Simulation summary

[rev-vdW-DF2] atomic I surface species on the Al-terminated (100) face of NiAl: nearest surface Al distance from adsorbate I = 2.79 Å